Calculated properties

According to DD-RSH-CAM, interstitial F in KSc2F7 (Cmmm) has a transition level above valence band (+1/0) of 2.27 eV, a transition level below conduction band (+1/0) of 10.66 eV, a transition level above valence band (0/-1) of 4.82 eV and a transition level below conduction band (0/-1) of 8.10 eV. At the HSE06 hybrid DFT level, a Sr₃W₂O₉(110) slab (C2/c) (outermost layer a half-occupied layer of O, subsurface O, W, SrO, a half-occupied layer of O and SrO, from the bulk band edges) shows an ionization energy of 7.4 eV. According to r2SCAN+rVV10, a Ba₅Bi₃O(001) slab (I4/mcm) (outermost layer 1.5 Ba (out of 2 Ba), subsurface BiO and, on the other side, outermost layer 0.5 Ba (out of 2 Ba), subsurface BaBi₂) has a mean surface energy of 0.77 J/m² and a mean tensile surface stress averaged over directions of 0.6 N/m. According to r2SCAN+rVV10 with HSE06 band edges, O(Te) in LaGaTe₂ (P2₁/m) (atomic position 2e: 0.7, 0.25, 0.42) (remark: further charges may be stable) has a zero phonon line (hole capture at charge -2) of 1.16 eV, a relaxation energy (hole capture at charge -2) of 0.33 eV, a mean phonon energy (hole capture at charge -2) of 14 meV, a lower bound on the Huang Rhys factor (hole capture at charge -2) of 22.7, a classical barrier to nonradiative capture (hole capture at charge -2) of 0.53 eV and an emission peak if radiative (hole capture at charge -2) of 0.83 eV. According to r2SCAN meta-GGA, a Ca₃Au₂Ga₄(20-1) slab (C2/m) (outermost layer Ca, subsurface Au) has a work function of 2.7 eV. At the r2SCAN on a learned potential's paths level, magnesium diffusion via vacancies in güggenite (Cu₂MgO₃) (ion charge: 2, path: the easiest) shows a migration barrier of 1.40 eV. According to r2SCAN meta-GGA, the (001) surface of La4Co3MnO12 (P-1) (ending in half a plane of O over 2 Co and, on the other side, ending in half a plane of O over La2O) has a mean surface energy of 1.57 J/m² and a mean tensile surface stress averaged over directions of 0.4 N/m. At the r2SCAN with HSE06 band edges level, N(O) in Bi₂₅GaO₃₉ (P1) (Wyckoff site 1a, x = 0.32, y = 0.53, z = 0.42) shows a transition level above valence band (+1/0) of 0.50 eV, a transition level below conduction band (+1/0) of 2.92 eV, a transition level above valence band (0/-1) of 0.97 eV and a transition level below conduction band (0/-1) of 2.46 eV.